First-principles data

TS for gas-phase activation of SiHCl3 by PtCl2(CO) via oxidative addition to form PtH(SiCl3)Cl2(CO), on the singlet potential energy surface | ωB97X-D3(BJ) | length of the Si-H bond being cleaved: 1.49 Å | bond order (Mayer) of the Si–H bond undergoing cleavage: 0.84 | r(Pt–Si) for the bond being formed: 2.95 Å | Mayer bond order (MBO) of the Pt–Si bond being formed: 0.06 | r(Pt–H) for the bond being formed: 2.09 Å | Mayer bond order (MBO) of the Pt–H bond being formed: 0.11
transition state of the gas-phase oxidative addition CuCp + SiH2Cl2 → CuH(SiHCl2)Cp, triplet pathway | ωB97X-D3(BJ) | length of the Si-H bond being cleaved: 1.56 Å | bond order (Mayer) of the Si–H bond undergoing cleavage: 0.69 | r(Cu–Si) for the bond being formed: 2.39 Å | Mayer bond order (MBO) of the Cu–Si bond being formed: 0.69 | r(Cu–H) for the bond being formed: 2.06 Å | Mayer bond order (MBO) of the Cu–H bond being formed: 0.15
transition state of the gas-phase ligand exchange MoH2(EtCp)2 + SiH3N(CH3)2 → MoH(N(CH3)2)(EtCp)2 + SiH4, on the singlet potential energy surface | ωB97X-D3(BJ) | r(Si–H) for the bond being formed: 1.61 Å | Mayer bond order (MBO) of the Si–H bond being formed: 0.63
the transition state in the aqueous cleavage of the Si-H bond of Si(SiH3)3-H (a cluster model of silicon) by water, 2 further explicit waters, in pure water, direct path with no adduct; at this point: Si-O forms, Si-H breaks and 3 H transfers | B3LYP-D4/C-PCM | Si-H bond distance (bond to the leaving group): 1.716 Å | magnitude of the imaginary wavenumber: 554 cm⁻¹ | bond-forming Si–O distance: 1.729 Å | angle of the bond being formed to the leaving-group bond: 82 deg